PBEsol on HSE06 geometries gives Sb on Si's site next to a vacancy of Si in diamond cubic Si in Fd-3m (charge -2, spin 1/2, about D3d symmetry, nucleus: Si with 3 Si at 2.34 to 2.39 Å and 1 Sb at 2.82 Å, with the most spin, mean of 6 alike) (remark: probably depends on the cell's size; sensitive to the k-mesh; rough, as it's sensitive to the k-mesh; the isotropic part lacks core polarization) an isotropic part of the ²⁹Si hyperfine tensor of -26.7 MHz and an anisotropic ²⁹Si hyperfine constant b (A∥ = a + 2b) of -4.73 MHz. r2SCAN on HSE06 geometries predicts that Si-site P adjacent to the F interstitial (P_{Si}–F_{i}) in α-quartz silica (charge +1, spin 1/2, about C1 symmetry, nucleus: Si with 4 O at 1.59 to 1.68 Å, 1.68 Å from the atom with the most spin) (remark: HSE06, which gave the structure, may spread the hole too far; the isotropic part lacks core polarization) has an isotropic part of the ²⁹Si hyperfine tensor of 25.1 MHz and an anisotropic ²⁹Si hyperfine constant b (A∥ = a + 2b) of -0.83 MHz. r2SCAN on HSE06 geometries gives N-site P (P_{N}) in beta-silicon nitride (charge +1, spin 1/2, on the N site with 3 Si at a mean 1.73 Å, about C3h symmetry, nucleus: Si with 3 N at 1.70 to 1.71 Å and 1 P at 2.12 Å, 2.12 Å from the atom with the most spin, mean of 3 alike) (remark: this charge is never the stable one; the isotropic part lacks core polarization) an isotropic part of the ²⁹Si hyperfine tensor of 20.2 MHz and an anisotropic ²⁹Si hyperfine constant b (A∥ = a + 2b) of 1.12 MHz. DFT-HSE06 gives interstitial N in 3C-SiC in F-43m (3C polytype, charge 0, spin 1/2, about C2v symmetry, nucleus: Si with 4 C at 1.85 to 1.89 Å, 4.41 Å from the atom with the most spin, mean of 4 alike) (remark: the isotropic part lacks core polarization) an isotropic part of the ²⁹Si hyperfine tensor of -8.04 MHz and an anisotropic ²⁹Si hyperfine constant b (A∥ = a + 2b) of -1.09 MHz.